{"formula": "β-MoB", "xc": "r²SCAN", "ħω_max [meV]": 91}
{"formula": "LaCO", "sg": "C2/m, #12", "xc": "r²SCAN", "axial strain ε_a (%) at a volume strain of 1%": 0.14, "percent change in lattice parameter b per 1% change in volume": 0.35, "percent change in lattice parameter c per 1% change in volume": 0.46}
{"formula": "Al(OH)2Br·2H2O", "sg": "C2/c", "xc": "r²SCAN+rVV10 and r²SCAN", "Raman shift of the strongest line [cm⁻¹]": 3528, "percent of the area under the Raman spectrum due to the strongest band": 24, "Raman efficiency (strongest line) [×10⁻⁹ per cm per sr]": 100, "differential Raman cross section per unit volume summed over all lines [×10⁻⁹ per cm per sr]": 430, "average ion-clamped dielectric constant": 2.44}
{"formula": "chalcopyrite Ga0.5Al0.5As", "sg": "I-42d, #122", "case": "hole transport", "xc": "r²SCAN + SOC", "thermoelectric power at 900 K and a carrier density of 1e+18 cm⁻³ [μV/K]": 654, "thermoelectric power at 900 K and a carrier density of 1e+19 cm⁻³ [μV/K]": 457, "thermoelectric power at 900 K and a carrier density of 1e+20 cm⁻³ [μV/K]": 268, "thermoelectric power at 900 K and a carrier density of 1e+21 cm⁻³ [μV/K]": 121}